Calculated properties

Sc<sub>2</sub>BiS (space group No. 166) was studied in the Boltzmann equation for a metal (on r2SCAN's electron-phonon coupling, with PBEsol's spin-orbit correction), where its mean free path of electrons at 300 K in r2SCAN, with any correction for spin-orbit coupling equals 3.4 nm, its phonon-limited resistivity at 300 K equals 59.10 μΩ cm, its resistivity at 300 K of a square wire 8 nm wide in r2SCAN, with any correction for spin-orbit coupling equals 62.2 μΩ cm, its Drude lifetime of the electrons at 300 K in r2SCAN, with any correction for spin-orbit coupling equals 7.3 fs, its ratio of the highest to the lowest resistivity by direction in r2SCAN, with any correction for spin-orbit coupling equals 2.82 and its phonon-limited resistivity at 300 K along the best direction in r2SCAN, with any correction for spin-orbit coupling equals 46.40 μΩ cm.
iridium dioxide (space group No. 136) was studied in the Boltzmann equation for a metal (on r2SCAN's electron-phonon coupling, with PBEsol's spin-orbit correction), where its mean free path of electrons at 300 K in r2SCAN, with any correction for spin-orbit coupling equals 11.8 nm, its phonon-limited resistivity at 300 K in r2SCAN, with any correction for spin-orbit coupling equals 13.25 μΩ cm, its resistivity at 300 K of a square wire 8 nm wide in r2SCAN, with any correction for spin-orbit coupling equals 24.2 μΩ cm, its Drude lifetime of the electrons at 300 K equals 33.6 fs, its ratio of the highest to the lowest resistivity by direction in r2SCAN, with any correction for spin-orbit coupling equals 1.63 and its phonon-limited resistivity at 300 K along the best direction in r2SCAN, with any correction for spin-orbit coupling equals 11.53 μΩ cm.
Within phonons alone in r2SCAN, at 300 K, Na<sub>4</sub>F (space group No. 166) is found to have a mean free path of electrons at 300 K in r2SCAN, with any correction for spin-orbit coupling of 42.4 nm and a phonon-limited resistivity at 300 K in r2SCAN, with any correction for spin-orbit coupling of 4.32 μΩ cm.
In<sub>2</sub>AsSe (space group No. 123) was studied in phonons alone in r2SCAN, at 300 K, where its mean free path of electrons at 300 K in r2SCAN, with any correction for spin-orbit coupling equals 12.1 nm and its phonon-limited resistivity at 300 K equals 14.25 μΩ cm.
Within phonons alone in r2SCAN, at 300 K, Ti<sub>3</sub>GeN<sub>2</sub> (space group No. 194) is found to have a mean free path of electrons at 300 K in r2SCAN, with any correction for spin-orbit coupling of 3.8 nm and a phonon-limited resistivity at 300 K in r2SCAN, with any correction for spin-orbit coupling of 43.01 μΩ cm.
Within the Boltzmann equation for a metal (on r2SCAN's electron-phonon coupling, with PBEsol's spin-orbit correction), HfTiN2 (space group R-3m) is found to have a mean free path of electrons at 300 K in r2SCAN, with any correction for spin-orbit coupling of 3.5 nm, a phonon-limited resistivity at 300 K in r2SCAN, with any correction for spin-orbit coupling of 22.34 μΩ cm, a resistivity at 300 K of a square wire 8 nm wide in r2SCAN, with any correction for spin-orbit coupling of 29.5 μΩ cm, a Drude lifetime of the electrons at 300 K in r2SCAN, with any correction for spin-orbit coupling of 4.4 fs, a ratio of the highest to the lowest resistivity by direction in r2SCAN, with any correction for spin-orbit coupling of 1.20 and a phonon-limited resistivity at 300 K along the best direction in r2SCAN, with any correction for spin-orbit coupling of 21.12 μΩ cm.
Y<sub>2</sub>N (space group No. 166) was studied in phonons alone in r2SCAN, at 300 K, where its mean free path of electrons at 300 K in r2SCAN, with any correction for spin-orbit coupling equals 3.8 nm and its phonon-limited resistivity at 300 K in r2SCAN, with any correction for spin-orbit coupling equals 45.53 μΩ cm.
MgIr<sub>8</sub>Al<sub>7</sub> (space group No. 123) was studied in the Boltzmann equation for a metal (on r2SCAN's electron-phonon coupling, with PBEsol's spin-orbit correction), where its mean free path of electrons at 300 K in r2SCAN, with any correction for spin-orbit coupling equals 147.2 nm, its phonon-limited resistivity at 300 K in r2SCAN, with any correction for spin-orbit coupling equals 2.14 μΩ cm, its resistivity at 300 K of a square wire 8 nm wide in r2SCAN, with any correction for spin-orbit coupling equals 29.3 μΩ cm, its Drude lifetime of the electrons at 300 K equals 124.7 fs, its ratio of the highest to the lowest resistivity by direction in r2SCAN, with any correction for spin-orbit coupling equals 1.18 and its phonon-limited resistivity at 300 K along the best direction in r2SCAN, with any correction for spin-orbit coupling equals 1.93 μΩ cm.
Within the Boltzmann equation for a metal (on r2SCAN's electron-phonon coupling, with PBEsol's spin-orbit correction), CaPt<sub>2</sub>AuO<sub>6</sub> (space group No. 65) is found to have a mean free path of electrons at 300 K in r2SCAN, with any correction for spin-orbit coupling of 2.6 nm, a phonon-limited resistivity at 300 K in r2SCAN, with any correction for spin-orbit coupling of 135.09 μΩ cm, a resistivity at 300 K of a square wire 8 nm wide in r2SCAN, with any correction for spin-orbit coupling of 88.5 μΩ cm, a Drude lifetime of the electrons at 300 K in r2SCAN, with any correction for spin-orbit coupling of 7.7 fs, a ratio of the highest to the lowest resistivity by direction of 6.31 and a phonon-limited resistivity at 300 K along the best direction of 74.65 μΩ cm.
LiCu2Sn (space group Pmmn) was studied in the Boltzmann equation for a metal (on r2SCAN's electron-phonon coupling, with PBEsol's spin-orbit correction), where its mean free path of electrons at 300 K in r2SCAN, with any correction for spin-orbit coupling equals 11.6 nm, its phonon-limited resistivity at 300 K equals 10.59 μΩ cm, its resistivity at 300 K of a square wire 8 nm wide in r2SCAN, with any correction for spin-orbit coupling equals 20.3 μΩ cm, its Drude lifetime of the electrons at 300 K in r2SCAN, with any correction for spin-orbit coupling equals 10.3 fs, its ratio of the highest to the lowest resistivity by direction in r2SCAN, with any correction for spin-orbit coupling equals 1.49 and its phonon-limited resistivity at 300 K along the best direction in r2SCAN, with any correction for spin-orbit coupling equals 8.48 μΩ cm.
Within phonons alone in r2SCAN, at 300 K, ScTi<sub>2</sub>Ru<sub>3</sub> (space group No. 164) is found to have a mean free path of electrons at 300 K in r2SCAN, with any correction for spin-orbit coupling of 34.4 nm and a phonon-limited resistivity at 300 K of 4.21 μΩ cm.
Within phonons alone in r2SCAN, at 300 K, BaZn13 (space group Fm-3c) is found to have a mean free path of electrons at 300 K in r2SCAN, with any correction for spin-orbit coupling of 15.9 nm and a phonon-limited resistivity at 300 K in r2SCAN, with any correction for spin-orbit coupling of 20.43 μΩ cm.
Within the Boltzmann equation for a metal (on r2SCAN's electron-phonon coupling, with PBEsol's spin-orbit correction), Sc4HfN5 (space group Immm) is found to have a mean free path of electrons at 300 K in r2SCAN, with any correction for spin-orbit coupling of 16.4 nm, a phonon-limited resistivity at 300 K in r2SCAN, with any correction for spin-orbit coupling of 12.86 μΩ cm, a resistivity at 300 K of a square wire 8 nm wide in r2SCAN, with any correction for spin-orbit coupling of 27.4 μΩ cm, a Drude lifetime of the electrons at 300 K in r2SCAN, with any correction for spin-orbit coupling of 19.0 fs, a ratio of the highest to the lowest resistivity by direction of 1.28 and a phonon-limited resistivity at 300 K along the best direction of 11.75 μΩ cm.
Within the Boltzmann equation for a metal (on r2SCAN's electron-phonon coupling, with PBEsol's spin-orbit correction), La<sub>5</sub>BiTe<sub>4</sub> (space group No. 139) is found to have a mean free path of electrons at 300 K in r2SCAN, with any correction for spin-orbit coupling of 5.9 nm, a phonon-limited resistivity at 300 K in r2SCAN, with any correction for spin-orbit coupling of 32.39 μΩ cm, a resistivity at 300 K of a square wire 8 nm wide in r2SCAN, with any correction for spin-orbit coupling of 48.0 μΩ cm, a Drude lifetime of the electrons at 300 K in r2SCAN, with any correction for spin-orbit coupling of 8.9 fs, a ratio of the highest to the lowest resistivity by direction of 1.19 and a phonon-limited resistivity at 300 K along the best direction of 30.69 μΩ cm.
Ti<sub>5</sub>Be<sub>2</sub>B<sub>8</sub> (space group No. 65) was studied in phonons alone in r2SCAN, at 300 K, where its mean free path of electrons at 300 K in r2SCAN, with any correction for spin-orbit coupling equals 13.6 nm and its phonon-limited resistivity at 300 K equals 16.41 μΩ cm.
ScMgAl<sub>2</sub> (space group No. 156) was studied in phonons alone in r2SCAN, at 300 K, where its mean free path of electrons at 300 K in r2SCAN, with any correction for spin-orbit coupling equals 5.3 nm and its phonon-limited resistivity at 300 K in r2SCAN, with any correction for spin-orbit coupling equals 38.33 μΩ cm.